First-principles data

Mo2Tc2C [R-3m]; r2SCAN meta-GGA; bulk elastic modulus: 286 GPa
triclinic AlSi [P-1]; r2SCAN meta-GGA; bulk elastic modulus: 70 GPa